When MgInAlTe4 [I-4, #82] is calculated with derived from HSE06, and from the study of doping limits (r2SCAN+rVV10, against HSE06's band edges), the energy span from the hole-doping limit to the electron-doping limit is 0.90 eV.